formula & symmetry & case & theory & calculated bandgap [eV] \\
\hline
Na2CaBr4 & C2/m & - & DFT-HSE06 & 5.47 \\
FeNi3P2 & C2/c & (110) surface, 13.5 Å film & DFT-PBEsol & 0.00 \\
ordered FeSi$_{0.875}$Ge$_{0.125}$ & R3 & - & DFT-HSE06 & 1.40 \\
uranium dinitride & Fm$\bar{3}$m & - & DFT-HSE06 & 1.46 \\